compound; symmetry; case; method; remark; result
aqueous S²⁻; -; "singlet; ligand, in any protonation state: sulfide"; ωB97M-V/SMD//B3LYP-D4 with 12 explicit outer waters; -; mean IAO-derived total charge carried by the outer-shell waters -0.78 e
Ag_4 on ML 1T-HfS₂; -; lowest-energy 2D structure, lying flat; r2SCAN+rVV10; -; "r_min(Ag-Ag) within the cluster 2.66 Å; d_min(S_surf) 2.49 Å; net Bader charge of the cluster 0.77 e; net Hirshfeld spin moment of the cluster 0.2 μB; adhesion energy relative to the free cluster frozen in its supported geometry (positive = bound) 2.13 eV"
In-Ga-O in the amorphous phase (In:Ga at. ratio 3:1); -; "O atom (neighbours Ga at 1.89 Å (which has 5 O), In at 2.16 Å (5 O), In at 2.22 Å (6 O), In at 2.25 Å (5 O); 3.89 Å from the defect) at an O vacancy (charge +2; the missing O was bonded to 1 In and 2 Ga; nearest metals Ga at 2.1 Å, In at 2.3 Å, Ga at 2.8 Å, In at 3.4 Å and Ga at 3.4 Å)"; r2SCAN; "not checked against measurements; a learned potential made the glass; includes a lasting rearrangement of the glass; without the cell's charged background, about 0.2 eV higher per unit of positive charge; with the core hole its sign may differ"; "ΔE_B(O 1s, initial state) with respect to the pristine-film O average 0.18 eV; initial-state O 1s core-level binding energy shift relative to the same atom in the defect-free structure 1.07 eV"
O adsorbed on clean NiAl(110), coverage 8.7 nm⁻²; -; reaction O(g) → O(surface), simulation cell with a 0.92 nm² cross-section parallel to the surface; RPBE//r2SCAN+rVV10; "r2SCAN+rVV10 missed its lab check; a rebuilt layer, which a real surface needn't reach; r2SCAN+rVV10's magnetism here may be an artefact"; average reaction energy from zero to this coverage -6.08 eV
gaseous Ir(PMe3)⁺; -; triplet, cation of: (trimethylphosphine)iridium; ωB97M-V//ωB97X-D3(BJ); the singlet is spin-contaminated, so the true gap is probably about twice this; singlet energy relative to the triplet (without ZPE) 0.23 eV
rutile TiO₂–ZrO₂ with (101) superlattice ordering; -; 1/1 cation-layer stacking, stress-free Pc structure; DD-PBE0 on r2SCAN+rVV10 geometries; not checked against measurements; calculated E_g 4.00 eV
gas-phase dissociative ionization e⁻ + MoCpMe → MoCp + CH3⁺ + 2 e⁻; -; -; PBE0-D3(BJ)//ωB97X-D3(BJ); not checked against measurements; E_th (thermochemical, 0 K) 12.97 eV
fluorinated monoclinic HfO₂(1̄11) surface with 18.3 F atoms per nm²; -; one impact of a neutral 5 eV F atom, incidence: normal, impact parameters: 1.14 Å (F, 1.0 Å above origin) and 1.30 Å (Hf, 0.5 Å below origin), slab temperature: 0 K, depth origin: topmost host atom, positive downward; r2SCAN molecular dynamics; "the total energy wasn't well conserved; one trajectory, not a mean"; "slab KE at t = 1.3 fs 0.00 eV; slab KE at t = 10.1 fs 0.00 eV; slab KE at t = 18.9 fs 0.02 eV; slab KE at t = 25.9 fs 0.53 eV; slab KE at t = 29.1 fs 1.04 eV; slab KE at t = 40.8 fs 1.21 eV"
WC-type TaN; -; vacancy–gallium defect pair (Vac_Ta–Ga_Ta), in the lowest-energy configuration along its migration path; r2SCAN; "a rival form or path lies close; not checked against measurements"; "lowest eigenvalue of the elastic dipole tensor (positive for lattice expansion) -22.3 eV; middle principal value of the elastic dipole tensor P_ij (positive = expands the crystal) -5.0 eV; highest principal component of the elastic dipole tensor, P_max (positive for expansion of the host) 1.1 eV"
iPrOH adsorbed on Si0.5Ge0.5(100), with OH on each dimer's Si and H on its Ge, on alternate sides of the row; -; 0.82 intact molecules per nm²; r2SCAN+rVV10; one random arrangement of the alloy; "energy cost of deforming the surface to its adsorbed geometry 0.05 eV; ΔE_def of the adsorbate 0.02 eV; interaction energy between the distorted adsorbate and distorted surface -0.86 eV; nonlocal correlation contribution to the adsorption energy (dispersion) -0.21 eV"
CuAu-I ordered In₀.₅Ga₀.₅As; P4̄m2; zirconium substitutional on gallium (Zr_Ga), q = +1, mostly random alloy modeled by alternating In/Ga (001) layers; r2SCAN; -; "⟨q_Bader⟩ over 4 As atoms at 2.6 Å from the defect centre -0.94 e; ⟨q_Bader⟩ over 8 In atoms at 4.2 Å from the defect centre 0.71 e; ⟨q_Bader⟩ over 3 Ga atoms at 4.2 Å from the defect centre 0.68 e"
amorphous In-Zn oxide (In:Zn = 1:2); -; "In atom (bonded to 5 O; 3.11 Å from the defect) at an O vacancy (charge 0; the missing O was bonded to 3 In and 1 Zn; nearest metals In at 1.2 Å, Zn at 2.1 Å, In at 2.3 Å, In at 3.1 Å and In at 3.2 Å)"; HSE06 on r2SCAN geometries; "such values missed their lab check, which had only other elements; a learned potential made the glass; the structure isn't a minimum in HSE06"; ¹¹⁵In quadrupolar coupling constant C_Q 196 MHz
p(2×2) asymmetric-dimer reconstruction of clean Si(100); -; reacted Br2 (split into 2 × Br (on Si)), θ = 0.85 nm⁻²; r2SCAN on r2SCAN+rVV10 geometries; other products may be lower; ΔVL on adsorption with respect to the adsorbate-free substrate 0.20 eV
zinc blende AlP; -; sodium substitutional on aluminum (Na_Al); DD-RSH-CAM; -; emission linewidth at 300 K for electron capture by the -1 charge state 0.32 eV
fluorine–molybdenum neutral-atom pair in isolation; -; lowest-lying state found, classical elastic scattering, repulsive part of the interaction, vs. relative kinetic energy; scalar-relativistic LDA; not checked against measurements; "diffusion cross section at 100 eV 2.63 Å²; diffusion cross section at 300 eV 1.62 Å²; diffusion cross section at 1000 eV 0.846 Å²; diffusion cross section at 3000 eV 0.387 Å²"
monoclinic Nb6C5; C2/m; -; rev-vdW-DF2; not checked against measurements; heat of formation at 298 K from harmonic phonons -0.699 eV atom⁻¹
bare rutile TiO2(110); -; etch step SOCl2(g) → Cl (on 1 Ti) + SOCl (on 1 O and 1 Ti) (SOCl2 breaking its S-Cl bond), 1.15 nm² cell; rev-vdW-DF2//r2SCAN+rVV10; "not checked against measurements; sensitive to the slab's thickness"; "ΔE‡ relative to the adsorbed state 0.20 eV; saddle-point energy relative to the separated reactants -0.65 eV; transition-state energy relative to the final state, E_TS − E_FS 1.08 eV; effective activation energy E_a,eff (largest uphill climb from any state to a later one) 0.20 eV"
BN; F-43m; Mg on B's site, charge -1; r2SCAN; -; Mg displacement from the ideal lattice site 0.00 Å
the reaction CH2CHCHCO* + O* → CHCHCHCO* + OH* on Rh(111); -; -; optB88-vdW//rev-vdW-DF2; the same calculation in rev-vdW-DF2 missed its lab check; reaction barrier referenced to the separately adsorbed reactants 1.70 eV
wurtzite-type AlN with gallium substituted on 8.33% of the cation sites; -; zero stress, one Al₄₄Ga₄N₄₈ special quasirandom structure (SQS), single-domain; r2SCAN; not checked against measurements; "elastic stiffness C11 403 GPa; elastic stiffness C12 137 GPa; elastic stiffness C13 103 GPa; elastic stiffness C33 389 GPa; elastic stiffness C44 120 GPa"
surface reaction Al(CH₃CH(CH₂)CH₃)3Br(ads) + TiBr₃(ads) → Al(CH₃CH(CH₂)CH₃)2Br(ads) + Ti(CH₃CH(CH₂)CH₃)Br₃(ads) on Al₃Ti(110) with Al termination; -; -; harmonic transition-state theory on rev-vdW-DF2; this method missed its lab check on barriers; lg(k_rev/s⁻¹) at 300 °C, site-normalised, unit coverages 3.8
the gas-phase ligand exchange PtCl2(CO)2 + Al(CH3)3 → Pt(CH3)Cl(CO)2 + Al(CH3)2Cl; -; -; r2SCAN-D4//ωB97X-D3(BJ); not checked against measurements; ΔH_rxn at 298 K -106.4 kJ/mol
MgPd5P; P4/mmm; -; r2SCAN + SOC; not checked against measurements; "ρ₀λ product along a (constant mean free path approximation) 22.0 ×10⁻¹⁶ Ω m²; ρλ along the c axis at constant λ 14.0 ×10⁻¹⁶ Ω m²; product of bulk resistivity and electron mean free path, averaged over current directions, with constant mean free path 18.5 ×10⁻¹⁶ Ω m²"
hydroxylated α-cristobalite SiO₂(101) (4.9 OH/nm², single silanols); -; "etch step (*O)2SnF2 + HF(g) + H2O(g) → (*O)SnF3···*OH + H2O(g) (HF adding across the Sn-O back bond, with H2O as the proton's relay; once the site has reacted with 1 HF; Sn in place of the reacting Si atom; the site also has a dative bond to *OH), computational cell spanning 1.63 nm² in the surface plane"; r2SCAN+rVV10; -; "interatomic distance between the newly bonded Sn and F atoms in the product 1.93 Å; interatomic distance between the newly bonded O and H atoms in the product 0.97 Å"
the (11-23)[1-100] symmetric tilt grain boundary in hcp Hf; -; -; r2SCAN; not checked against measurements; work of separation of the perfect crystal along the grain boundary planes 4.39 J/m²
H-passivated GaN(0001); -; "reaction GaCl3(g) + H* → GaCl2* + HCl(g) (exchange with a surface group; the molecule's Cl atom bonds to the surface group's H atom, and the rest of the molecule stays on the surface) at a surface Ga atom, H on 3 of every 4 surface atoms, 1.05 nm² slab cell"; rev-vdW-DF2//r2SCAN+rVV10; "not checked against measurements; a lower path may exist"; "transition-state energy relative to the adsorbed state 1.49 eV; ΔE_TS with reactants at infinite separation as reference 0.06 eV; reverse activation energy from the adsorbed products 1.19 eV"
clean (110) facet of Mo; -; "reaction Mo(NtBu)2(NMe2)2 → Mo(NtBu)2(NMe2)* + NMe2* (Mo(NtBu)2(NMe2)2 = bis(tert-butylimido)bis(dimethylamido)molybdenum) at a full inhibitor layer of (dimethylamino)trimethylsilane (bound by SiMe3(NMe2) → SiC5H14N* + ½ H2; 2.0 per nm²), cell footprint 1.54 nm², gas pressure set to 10 Pa"; transition-state theory on r2SCAN+rVV10; "not checked against measurements; a product has no bond to the surface, and might desorb; the inhibitors move aside, over an unknown barrier; the product can fall back, so it assumes a further step that takes 1 s; with estimated vibrations"; "log10 of the net rate per site in s⁻¹ at 150 °C, ignoring competing reactions -18.6; log10 of the net rate per site in s⁻¹ at 250 °C, ignoring competing reactions -18.6; log10 of the net rate per site in s⁻¹ at 350 °C, ignoring competing reactions -18.8"
MgO; -; oxygen–magnesium divacancy (Vac_O–Vac_Mg), most stable geometry for each charge state; DD-r2SCAN; "the supercell may bias an open shell's anisotropy; not checked against measurements"; "lower bound over defect orientations of the formation energy change per unit tensile biaxial strain in the (001) plane, charge -1, Fermi level at VBM -86 meV/%; biaxial strain coefficient of the defect formation energy ((001) plane, tensile positive), highest value over all orientations, charge state -1, Fermi energy at the valence-band edge -34 meV/%; minimum ∂E_form/∂ε over orientations, uniaxial tension along [110] with lateral relaxation, charge state -1, Fermi level at E_v -40 meV/%; formation energy change per unit tensile strain under [110] uniaxial stress, highest value over orientations, q = -1, E_F at the valence band maximum -16 meV/%"
one Na atom adsorbed on 6% biaxially tensile-strained free-standing pristine graphene; -; -; RPBE on r2SCAN+rVV10 geometries; the same calculation in r2SCAN+rVV10 missed its lab check; "E_ads at the most favorable site, referenced to the isolated atom, positive for binding 1.00 eV; E_TS (through-sheet penetration, free atom = 0) 9.99 eV"
bare, unpassivated (110) RuAl; -; Ti atom (bonded to 4 N, and to Al of the surface) of intact adsorbed Ti(NMe2)4, θ = 1.00 nm⁻²; r2SCAN ΔSCF on r2SCAN+rVV10 geometries; "not checked against measurements; less sure for a transition metal in a compound"; "core-level Ti 2p3/2 binding-energy shift (relative to Ti bonded to 4 N in gaseous Ti(NMe2)4, after adding the adsorbate-free surface's work function) -0.70 eV; initial-state part of the Ti 2p3/2 shift (relative to Ti bonded to 4 N in gaseous Ti(NMe2)4, after adding the adsorbate-free surface's work function) 1.96 eV; final-state (screening) part of the Ti 2p3/2 shift (relative to Ti bonded to 4 N in gaseous Ti(NMe2)4, after adding the adsorbate-free surface's work function) -2.66 eV"
freestanding Hf₀.₅Zr₀.₅O₂ membrane with (100) faces and 8 cation layers, derived from the tetragonal P42/nmc polymorph; -; Miller indices referred to a 3.6 × 3.6 × 5.2 Å cell, alternating Hf and Zr planes, 3 O replaced by NH per 37 Å² cell on each surface; r2SCAN+rVV10; not checked against measurements; parent-crystal ΔE vs. bulk monoclinic (P21/c) 94.5 meV per cation
Cd-doped polar orthorhombic Hf₀.₅Zr₀.₅O₂ (Pca2₁) with Cd on 6.25% of cation sites and charge-compensating vacancies on 3.12% of O sites; -; zero external stress, one Hf₁₅Zr₁₅Cd₂O₆₂ SQS supercell, one domain, index 1 for the long axis and 3 for the polar axis, pointing along P relative to fluorite; LDA; not checked against measurements; "elastic stiffness C44 78 GPa; elastic stiffness C55 81 GPa; elastic stiffness C66 112 GPa"